First-principles data

Within DFT (r2SCAN), a Ga atom (neighbours O at 1.86, 1.89, 1.95, 1.95 and 1.99 Å; nearest metal Ga at 2.81 Å; 4.81 Å from the defect) at an O vacancy (charge +1; the missing O was bonded to 2 Ga and 1 Zn; nearest metals Zn at 1.9 Å, Ga at 2.1 Å, Ga at 2.3 Å, Ga at 3.5 Å and Zn at 3.8 Å) in amorphous gallium zinc oxide with an atomic Ga:Zn ratio of 2:1 (remark: not checked against measurements; a learned potential made the glass; this method's Ga and In couplings were 30 to 70% too small in two measured radicals; the isotropic part lacks core polarization; this form is never the stable one in HSE06) is found to have a Ga-69 isotropic HFCC of 40.5 MHz, a principal value of A(⁶⁹Ga) with the smallest magnitude of 38.0 MHz, a ⁶⁹Ga hyperfine coupling Ayy (intermediate-magnitude principal value) of 38.3 MHz and a principal ⁶⁹Ga hyperfine coupling constant of largest magnitude of 45.1 MHz.

A Ga atom (neighbours O at 1.81, 1.84, 1.85 and 1.91 Å; H at 2.04 Å; nearest metal Zn at 3.04 Å; 2.04 Å from the defect) at interstitial H (charge 0; as H on metal; nearest metals Ga at 2.0 Å, Ga at 2.1 Å, Ga at 2.3 Å, Ga at 2.5 Å and Ga at 3.0 Å) in amorphous gallium zinc oxide with an atomic Ga:Zn ratio of 5:1 was studied in HSE06 on r2SCAN geometries (remark: a learned potential made the glass; this method's Ga and In couplings were 30 to 70% too small in two measured radicals; the isotropic part lacks core polarization; this form is never the stable one in HSE06), where its Ga-69 isotropic HFCC equals -131 MHz, its principal value of A(⁶⁹Ga) with the smallest magnitude equals -121 MHz, its ⁶⁹Ga hyperfine coupling Ayy (intermediate-magnitude principal value) equals -134 MHz and its principal ⁶⁹Ga hyperfine coupling constant of largest magnitude equals -137 MHz.

A Ga atom (neighbours O at 1.88, 1.90 and 1.92 Å; nearest metal Ga at 2.81 Å; 1.78 Å from the defect) with the most spin in its sphere at an O vacancy holding two H (charge +1; as H2; the missing O was bonded to 1 Ga and 2 Zn; nearest metals Ga at 1.8 Å, Zn at 2.6 Å, Zn at 2.8 Å, In at 3.1 Å and Ga at 3.7 Å) in a-InGaZnO4 (low density, 4.75 g/cc) was studied in HSE06 on r2SCAN geometries (remark: not checked against measurements; a learned potential made the glass; the structure isn't a minimum in HSE06; this method's Ga and In couplings were 30 to 70% too small in two measured radicals; the isotropic part lacks core polarization; this form is never the stable one in HSE06), where its Ga-69 isotropic HFCC equals 3034 MHz, its principal value of A(⁶⁹Ga) with the smallest magnitude equals 2958 MHz, its ⁶⁹Ga hyperfine coupling Ayy (intermediate-magnitude principal value) equals 2960 MHz and its principal ⁶⁹Ga hyperfine coupling constant of largest magnitude equals 3185 MHz.

Within DFT (r2SCAN), a Ga atom (neighbours O at 1.94, 1.96, 1.97, 2.02 and 2.24 Å; H at 1.65 Å; nearest metal Ga at 2.94 Å; 1.65 Å from the defect) at an O vacancy holding one H (charge 0; as H on metal; the missing O was bonded to 3 Ga; nearest metals Ga at 1.7 Å, Ga at 1.8 Å, Ga at 1.9 Å, Ga at 3.3 Å and Ga at 3.3 Å) in amorphous Ga2O3 (remark: not checked against measurements; a learned potential made the glass; this method's Ga and In couplings were 30 to 70% too small in two measured radicals; the isotropic part lacks core polarization; this form is never the stable one in HSE06) is found to have a Ga-69 isotropic HFCC of 567 MHz, a principal value of A(⁶⁹Ga) with the smallest magnitude of 548 MHz, a ⁶⁹Ga hyperfine coupling Ayy (intermediate-magnitude principal value) of 549 MHz and a principal ⁶⁹Ga hyperfine coupling constant of largest magnitude of 605 MHz.

Within HSE06 on r2SCAN geometries, a Ga atom (neighbours O at 1.81, 1.81 and 1.89 Å; nearest metal Zn at 2.68 Å; 1.83 Å from the defect) with the most spin in its sphere at an O vacancy (charge +1; the missing O was bonded to 2 Ga and 2 Zn; nearest metals Ga at 1.8 Å, Zn at 2.2 Å, Zn at 2.4 Å, Ga at 3.0 Å and Zn at 3.1 Å) in amorphous indium gallium zinc oxide with an atomic ratio of In:Ga:Zn = 1:3:6 (remark: not checked against measurements; a learned potential made the glass; it may ionize in a larger cell; this method's Ga and In couplings were 30 to 70% too small in two measured radicals; the isotropic part lacks core polarization; this form is never the stable one in HSE06) is found to have a Ga-69 isotropic HFCC of 1820 MHz, a principal value of A(⁶⁹Ga) with the smallest magnitude of 1747 MHz, a ⁶⁹Ga hyperfine coupling Ayy (intermediate-magnitude principal value) of 1752 MHz and a principal ⁶⁹Ga hyperfine coupling constant of largest magnitude of 1959 MHz.

Within DFT (r2SCAN), a Ga atom (neighbours O at 1.87, 1.91, 1.92, 2.01 and 2.06 Å; nearest metal Ga at 3.11 Å; 3.82 Å from the defect) at interstitial H (charge 0; as H on metal; nearest metals Zn at 1.8 Å, Ga at 2.6 Å, Ga at 2.7 Å, Ga at 2.8 Å and Ga at 2.9 Å) in amorphous gallium zinc oxide with an atomic Ga:Zn ratio of 1:1 (remark: a learned potential made the glass; this method's Ga and In couplings were 30 to 70% too small in two measured radicals; the isotropic part lacks core polarization; this form is never the stable one in HSE06) is found to have a Ga-69 isotropic HFCC of -15.9 MHz, a principal value of A(⁶⁹Ga) with the smallest magnitude of -14.8 MHz, a ⁶⁹Ga hyperfine coupling Ayy (intermediate-magnitude principal value) of -16.4 MHz and a principal ⁶⁹Ga hyperfine coupling constant of largest magnitude of -16.5 MHz.

A Ga atom (neighbours O at 1.90, 1.92, 1.97, 1.99 and 2.03 Å; nearest metal Ga at 2.85 Å; 4.62 Å from the defect) at interstitial H (charge 0; as unbonded H; nearest metals Ga at 2.2 Å, Ga at 2.9 Å, Ga at 3.0 Å, Ga at 3.1 Å and Ga at 3.1 Å) in amorphous indium gallium oxide with an atomic In:Ga ratio of 1:5 was studied in DFT (r2SCAN) (remark: a learned potential made the glass; this method's Ga and In couplings were 30 to 70% too small in two measured radicals; the isotropic part lacks core polarization; this form is never the stable one in HSE06), where its Ga-69 isotropic HFCC equals 9.2 MHz, its principal value of A(⁶⁹Ga) with the smallest magnitude equals 7.8 MHz, its ⁶⁹Ga hyperfine coupling Ayy (intermediate-magnitude principal value) equals 7.9 MHz and its principal ⁶⁹Ga hyperfine coupling constant of largest magnitude equals 12.0 MHz.

A Ga atom (neighbours O at 1.80, 1.87 and 1.90 Å; H at 1.64 Å; nearest metal Ga at 2.98 Å; 1.64 Å from the defect) at an O vacancy holding one H (charge 0; as H on metal; the missing O was bonded to 3 Ga; nearest metals Ga at 1.8 Å, Ga at 1.8 Å, Ga at 2.0 Å, Ga at 3.5 Å and Zn at 3.5 Å) in amorphous indium gallium zinc oxide with an atomic ratio of In:Ga:Zn = 1:3:2 was studied in LAK on r2SCAN geometries (remark: not checked against measurements; a learned potential made the glass; it may ionize in a larger cell; the isotropic part lacks core polarization; this form is never the stable one in HSE06), where its Ga-69 isotropic HFCC equals 846 MHz, its principal value of A(⁶⁹Ga) with the smallest magnitude equals 809 MHz, its ⁶⁹Ga hyperfine coupling Ayy (intermediate-magnitude principal value) equals 810 MHz and its principal ⁶⁹Ga hyperfine coupling constant of largest magnitude equals 918 MHz.

Within DFT (r2SCAN), a Ga atom (neighbours O at 1.79, 1.83 and 1.89 Å; H at 1.65 Å; nearest metal Ga at 3.17 Å; 1.65 Å from the defect) at an O vacancy holding one H (charge 0; as H on metal; the missing O was bonded to 2 Ga and 1 Zn; nearest metals Ga at 1.7 Å, Ga at 2.0 Å, Zn at 2.2 Å, Ga at 3.3 Å and Ga at 3.3 Å) in amorphous indium gallium zinc oxide with an atomic ratio of In:Ga:Zn = 1:4:1 (remark: not checked against measurements; a learned potential made the glass; it may ionize in a larger cell; this method's Ga and In couplings were 30 to 70% too small in two measured radicals; the isotropic part lacks core polarization; this form is never the stable one in HSE06) is found to have a Ga-69 isotropic HFCC of 693 MHz, a principal value of A(⁶⁹Ga) with the smallest magnitude of 656 MHz, a ⁶⁹Ga hyperfine coupling Ayy (intermediate-magnitude principal value) of 659 MHz and a principal ⁶⁹Ga hyperfine coupling constant of largest magnitude of 763 MHz.

Within DFT (r2SCAN), a Ga atom (neighbours O at 1.86, 1.87, 1.90, 1.94 and 2.22 Å; nearest metal Ga at 3.15 Å; 4.26 Å from the defect) at an O vacancy holding one H (charge 0; as H on metal; the missing O was bonded to 3 In; nearest metals In at 1.9 Å, In at 2.1 Å, Ga at 3.2 Å, In at 3.3 Å and In at 3.5 Å) in amorphous indium gallium oxide with an atomic In:Ga ratio of 1:1 (remark: not checked against measurements; a learned potential made the glass; it may ionize in a larger cell; this method's Ga and In couplings were 30 to 70% too small in two measured radicals; the isotropic part lacks core polarization; this form is never the stable one in HSE06) is found to have a Ga-69 isotropic HFCC of 105 MHz, a principal value of A(⁶⁹Ga) with the smallest magnitude of 101 MHz, a ⁶⁹Ga hyperfine coupling Ayy (intermediate-magnitude principal value) of 102 MHz and a principal ⁶⁹Ga hyperfine coupling constant of largest magnitude of 113 MHz.

Within HSE06 on r2SCAN geometries, a Ga atom (neighbours O at 1.80, 1.83 and 1.87 Å; nearest metal Zn at 3.13 Å; 1.9 Å from the defect) with the most spin in its sphere at an O vacancy (charge +1; the missing O was bonded to 3 In and 1 Ga; nearest metals Ga at 1.9 Å, In at 2.3 Å, In at 2.5 Å, In at 2.8 Å and In at 3.5 Å) in amorphous indium gallium zinc oxide with an atomic ratio of In:Ga:Zn = 10:1:1 (remark: not checked against measurements; a learned potential made the glass; this method's Ga and In couplings were 30 to 70% too small in two measured radicals; the isotropic part lacks core polarization; this form is never the stable one in HSE06) is found to have a Ga-69 isotropic HFCC of 1307 MHz, a principal value of A(⁶⁹Ga) with the smallest magnitude of 1245 MHz, a ⁶⁹Ga hyperfine coupling Ayy (intermediate-magnitude principal value) of 1247 MHz and a principal ⁶⁹Ga hyperfine coupling constant of largest magnitude of 1429 MHz.

Within HSE06 on r2SCAN geometries, a Ga atom (neighbours O at 1.77, 1.87, 1.90 and 1.97 Å; nearest metal Ga at 2.65 Å; 4.18 Å from the defect) at an O vacancy (charge +1; the missing O was bonded to 2 In and 2 Ga; nearest metals Ga at 1.8 Å, In at 2.1 Å, In at 2.2 Å, Ga at 2.5 Å and Ga at 3.8 Å) in amorphous indium gallium oxide with an atomic In:Ga ratio of 1:2 (remark: not checked against measurements; a learned potential made the glass; this method's Ga and In couplings were 30 to 70% too small in two measured radicals; the isotropic part lacks core polarization; this form is never the stable one in HSE06) is found to have a Ga-69 isotropic HFCC of 45.0 MHz, a principal value of A(⁶⁹Ga) with the smallest magnitude of 42.8 MHz, a ⁶⁹Ga hyperfine coupling Ayy (intermediate-magnitude principal value) of 42.9 MHz and a principal ⁶⁹Ga hyperfine coupling constant of largest magnitude of 49.2 MHz.

A Ga atom (neighbours O at 1.81, 1.84, 1.86 and 1.89 Å; nearest metal Ga at 3.01 Å; 3.99 Å from the defect) at an O vacancy (charge +1; the missing O was bonded to 3 Ga; nearest metals Ga at 1.7 Å, Ga at 1.9 Å, Ga at 2.6 Å, Ga at 3.4 Å and Zn at 3.4 Å) in amorphous In-Ga-Zn oxide (In:Ga:Zn = 1:2:1) was studied in DFT (r2SCAN) (remark: not checked against measurements; a learned potential made the glass; this method's Ga and In couplings were 30 to 70% too small in two measured radicals; the isotropic part lacks core polarization; this form is never the stable one in HSE06), where its Ga-69 isotropic HFCC equals -16.4 MHz, its principal value of A(⁶⁹Ga) with the smallest magnitude equals -15.7 MHz, its ⁶⁹Ga hyperfine coupling Ayy (intermediate-magnitude principal value) equals -16.5 MHz and its principal ⁶⁹Ga hyperfine coupling constant of largest magnitude equals -17.1 MHz.